DFT results

crystal  functional  remark  result
Pt3Zr/a-ZrO2 interface  r2SCAN meta-GGA  a learned potential made the glass; this method failed a lab check: effective work function on HfO₂  effective work function 4.550 eV
tetragonal AgYTe2(100) deposited on monoclinic ZnWO4(010)  r2SCAN+rVV10  -  work of separation 0.44 J/m²; shortest distance across 2.29 Å; interface dipole 1.26 eV
orthorhombic Ni3B(010)/rhombohedral MgAl2Se4(0001) interface  r2SCAN+rVV10 with HSE06 band edges  this method failed a lab check: a barrier's change between two metals on one substrate  electron barrier 0.34 eV; hole barrier 1.62 eV
hexagonal GaS(0001)/tetragonal TaBO4(100)  r2SCAN+rVV10 with HSE06 band edges  -  valence offset (film less substrate) 2.94 eV; conduction offset (film less substrate) -0.08 eV